Computed values

SCAN run on In4PN3 (P-43m) (remark: doubtful: it includes the strain energy of another functional's geometry) finished: mixing enthalpy with respect to F-43m InP and F-43m InN = 132.5 meV atom⁻¹